Calculated properties

At the HSE06 level, Mn₂Fr₂BrCl₅ [Amm2, #38] (+0.8% [100] uniaxial strain) (remark: not the ground state) shows a theoretical energy gap of 4.30 eV. According to HSE06, Zn₂HfGe [P4/mmm, #123] (remark: without LO-TO splitting) has an ω_max(Γ) of 212 1/cm. According to r2SCAN, Ag₂RhBa [R3̄m, #166] has an atomic volume of 25.3 Å3/atom. At the r2SCAN level, CrB-type yttrium monosilicide (-4.5% strain along the [010] axis, no transverse cell relaxation) shows a theoretical energy gap of 0.00 eV. When unstrained YSi (Cmcm) is measured, the band gap is 0 eV (metallic, no gap). At the HSE12 level, CuNiRuTa [Pmmm, #47] (remark: without LO-TO splitting) shows an ω_max(Γ) of 265 1/cm. According to PBEsol, TiCs₂Br₅I [I4mm, #107] ((110) in-plane biaxial strain of +0.5%) (remark: doubtful) has a mean high-frequency relative permittivity of 4.427 and a static refractive index n(0) averaged over directions of 2.104. At the HSE06+D3(BJ) level, Hf4N4AtBr3 [Fmm2] shows an enthalpy of formation of -1.84 eV atom⁻¹. At the r2SCAN level, Cu2MnSnSSe3 [Cm] shows a ρ of 5.189 g/cm³, an average nearest-neighbor distance of 2.373 Å, a lattice constant a of 8.044 Å, a lattice parameter b of 8.054 Å, a unit-cell edge length c of 6.907 Å and an angle β between the conventional lattice vectors a and c of 125.4 °.